Ho₄PtCu₃ intermetallic in Im3̄m, #229 was studied in r2SCAN (remark: 4f levels left out), where its calculated energy gap equals 0.00 eV.